{"formula": "ZrPd2Pt", "sg": "Cmcm", "xc": "r2SCAN meta-GGA", "absorption of a small sphere in water (400 to 700 nm) [μm²/μm³]": 8.3, "absorption of a small sphere in water (700 to 1350 nm) [μm²/μm³]": 3.1}
{"formula": "Zn14AgZr", "sg": "#38", "xc": "r2SCAN meta-GGA", "colour CIELAB (L*)": 87, "colour CIELAB (a*)": 0.00, "colour CIELAB (b*)": -1, "colour CIELAB (C*)": 1}
{"formula": "NbNiGa", "sg": "P-6m2", "xc": "r2SCAN meta-GGA", "mean Bader basin volume (Nb) [Å³]": 14.3, "mean Bader basin volume (Ni) [Å³]": 13.9, "mean Bader basin volume (Ga) [Å³]": 14.6}
{"formula": "NbFe4Al3", "sg": "P4/mmm", "xc": "r2SCAN meta-GGA", "elastic constant (C11) [GPa]": 282, "elastic constant (C12) [GPa]": 18.9, "elastic constant (C13) [GPa]": 93.6, "elastic constant (C33) [GPa]": 226, "elastic constant (C44) [GPa]": 105, "elastic constant (C66) [GPa]": 18.6}
{"formula": "Sc6Sn2P", "sg": "P-62m", "xc": "r2SCAN meta-GGA", "density [g/cm³]": 4.55}
{"formula": "GaZn2Mn", "sg": "#123", "xc": "r2SCAN meta-GGA", "permittivity at 633 nm (ε1)": -6.0, "permittivity at 633 nm (ε2)": 18}
{"formula": "Pu2UNa3S6", "sg": "#12", "xc": "r2SCAN meta-GGA", "energy above hull [meV/atom]": 0.0, "cohesive energy [eV/atom]": 4.63, "density [g/cm³]": 5.71}
{"formula": "MnP-type FeP", "sg": "#62", "xc": "r2SCAN meta-GGA", "elastic constant (C11) [GPa]": 386, "elastic constant (C12) [GPa]": 64.4, "elastic constant (C13) [GPa]": 85.8, "elastic constant (C22) [GPa]": 274, "elastic constant (C23) [GPa]": 100, "elastic constant (C33) [GPa]": 386}
{"formula": "InPtSr3", "sg": "#12", "xc": "r2SCAN meta-GGA", "remark": "metallic, and in good metals electrons carry most of the heat", "bulk over shear modulus": 2.23, "longitudinal sound speed [km/s]": 2.91, "transverse sound speed [km/s]": 1.54, "mean sound speed [km/s]": 1.72, "Debye temperature [K]": 156, "minimum lattice thermal conductivity [W/(m K)]": 0.31}
{"formula": "IrCoTe6", "sg": "#148", "xc": "r2SCAN meta-GGA", "interband ε2 (0.5 eV)": 65, "interband ε2 (0.75 eV)": 39, "interband ε2 (1 eV)": 33, "interband ε2 (1.25 eV)": 33, "interband ε2 (1.5 eV)": 28, "interband ε2 (2 eV)": 29}
{"formula": "KBi2", "sg": "Fd-3m", "xc": "r2SCAN+rVV10", "mean interband ε2 from 800 to 2500 nm": 38}
{"formula": "Sn4Zn3IrBa2", "sg": "#115", "xc": "r2SCAN meta-GGA", "states at the Fermi level per eV per atom of its element (Ba 5d)": 0.54, "states at the Fermi level per eV per atom of its element (Ir 5d)": 1.09, "states at the Fermi level per eV per atom of its element (Zn 3d)": 0.012, "states at the Fermi level per eV per atom of its element (Sn 5s)": 0.076, "states at the Fermi level per eV per atom of its element (Sn 5p)": 0.48}